With HSE06, we obtain for the Zn_Si defect in 4H-carborundum (space group P63mc) (hexagonal Si site, net spin 2 μB at charge 0 and 1 μB at charge -1, metastable configuration at charges 0 and -1) (remark: the spin is unsure; the carrier changes its orbital on the way; such barriers missed their lab check, and real ones can be far lower) a Marcus hole-capture barrier, q = -1 of 0.15 eV.